Computed values

compound  space group  case  functional  enthalpy relative to the bcc structure [meV/atom]
Mn  Fm-3m, no. 225  at 6 gigapascals  PET-OMat-S (machine-learned potential)  -57.63